Computed values

TiVGe2Si2 (F222), +0.8% uniaxial strain along [100]
functional: PET-OMAD-S (machine-learned potential)
mean atomic volume: 14.1 Å3/atom

HfZr₂CN₂ (P3̄m1)
functional: MACE-MPA-0 (machine-learned potential)
elastic constant C44: 175.5 GPa

CoZnO₂ (Cm), -1.5% equibiaxial strain in (001)
functional: DFT-PBEsol
net spin moment: 0.00 Bohr magnetons per atom

WSSe, two-dimensional crystal
functional: PBE+SOC
remark: doubtful
ionization potential: 5.55 eV

ZrS (P4/nmm)
functional: revPBE
D(E) averaged from about 0.2 eV below to about 0.2 eV above EF: 0.713 states/eV per atom

GeIn2STe3 (R3m)
functional: r2SCAN+rVV10
D(E) averaged from about 0.2 eV below to about 0.2 eV above EF: 0.206 states/eV per atom

CuAl₃ (Cmmm)
functional: WC
formation energy per atom: -0.05 eV per atom

Tl₃AsS₃ (R3m), -2% equibiaxial strain in (112̄0)
functional: GW (G₀W₀@PBE)
calculated Eg: 1.33 eV

Co₂Cu (P4/mmm)
functional: revPBE
D(E) averaged from about 0.2 eV below to about 0.2 eV above EF: 1.419 states/eV per atom
mean carrier speed at the Fermi energy: 2.408 10⁵ m/s
spin polarization near the Fermi level: -79.61 %
max. atomic spin moment ms: 1.790 μ_B

La₂FeTiO₆ (P4/mmm), at 3 gigapascals
functional: DFT-PBE
calculated Eg: 0.00 eV

copper aluminum oxide (P3m1)
functional: SevenNet-0 (machine-learned potential)
elastic constant C44: 13.39 GPa

InAl₄P₂As₃ (R3m), +2% uniaxial deformation along [0001]
functional: DFT-PBEsol
hole eff. mass (directional harmonic avg.): 0.242 m_e
energy relative to the unstrained structure: 3.523 meV/atom
uniaxial stress (tension positive): 2.493 GPa